r²SCAN run on interstitial fluorine in amorphous InGaZnO4 quenched at 3 K/ps, average over sites (remark: a learned potential made the glass; not checked against measurements; a lower hop is often missed; one hop doesn't show how mobile it is) finished: lowest Em for one F hop, q = -1 = 0.98 eV